Calculated properties

DyGeTi, thin film exposing the (001) face, approx. thickness 8 Å, Sc instead of the outermost Dy by r²SCAN (remark: doubtful) => work function 2.92 eV
ScZr2Zn5 (I4/mmm), (100) surface, 4.4 Å film by PBEsol => work function 4.04 eV
CaPt2AlSi (P4/nmm), (100) surface, 8.3 Å film by HSE06 => work function 3.96 eV
CHfN4Zr4(010) surface (Imm2), 4.6 Å thick layer by PBEsol => work function 2.57 eV